Simulation summary

crystal  space group  theory  spontaneous magnetization [T]  DOS spin polarization at E<sub>F</sub> [%]
CrAlCe<sub>3</sub>S<sub>7</sub>  P6<sub>3</sub>  r2SCAN meta-GGA  0.30  100